Formula	Space group	System	Functional	Remark	Result
InTiO2	C2/m, no. 12	-	r²SCAN	-	volume 14.3 Å³/atom
NbCo2(10-10) slab	P63/mmc, no. 194	8.2 Å thick	HSE	-	magnetic moment 1.24 μB/atom
Mg3Y3CuGe2(10-10) slab	P-62m, no. 189	6.2 Å thick	GGA-PBEsol	doubtful	density of states within about 0.2 eV of the Fermi level 0.607 states/eV per atom
AuCu3Zn4	P4/mmm, no. 123	-	GGA-PBEsol	-	density of states within about 0.4 eV of the Fermi level 0.256 states/eV per atom
La4SbSe2S(110) slab	Imma, no. 74	15.2 Å thick	r²SCAN	-	mean distance to the nearest neighbour 2.998 Å; distance between the film's outermost nuclei 13.00 Å; shortest distance between two atoms 2.858 Å
Li2HfCl6 (lithium hexachlorohafnate)	-	Br-for-Cl substitution in a sheet, site fraction 1/24	rMS-RPBEl	doubtful: it includes the strain energy of another functional's geometry	substitution energy 0.48 eV
Sb2AsS2	C2/m	-	r2SCAN-L	doubtful: it includes the strain energy of another functional's geometry	formation energy -0.22 eV/atom
Ca2HfO4	Pbam	(100) surface, 5.7 Å film	r2SCAN+SOC	-	electron affinity 2.94 eV
Zr3V2C5	R-3m	-	HSE12s	doubtful: the cell's symmetry or starting geometry may have kept it from a lower structure	density of states within about 0.4 eV of the Fermi level 0.243 states/eV per atom
MoZn6	Fm-3m, no. 225	Au-for-Zn substitution, site fraction 1/24	vdW-DF3-opt1	doubtful: it includes the strain energy of another functional's geometry	substitution energy 0.36 eV
Mg6YAg4	P-6m2, no. 187	In-for-Mg substitution (13-fold site), site fraction 1/18	SevenNet-l3i5 (machine-learned potential)	-	substitution energy -0.12 eV
CaY2As2	P4/mbm	(100) surface, 7.8 Å film	HSE	-	theoretical band gap 0.25 eV
TiIn7As5Sb3	Cm	middle pair	r²SCAN	-	lattice constant a 12.45 Å; lattice constant b 8.830 Å; lattice constant c 18.79 Å; shortest distance between the two Ti atoms 4.754 Å
TiCu6Al6	C2/m, no. 12	neutral Cu-on-Al antisite (site 1 of 3), cell size N_atoms = 26	r²SCAN	-	density of states within about 0.4 eV of the Fermi level 0.340 states/eV per atom
Zr3Au2Zn4(001) slab	C2/m, no. 12	21.0 Å thick	PET-OMat-S (machine-learned potential)	-	surface energy 1.23 J/m2
In2Al2PSb3	P1, no. 1	Sn-for-Sb substitution (site 2 of 3), site fraction 1/12	TASK	-	theoretical widest gap near the Fermi level 0.782 eV; theoretical gap between filled and empty levels 0.000 eV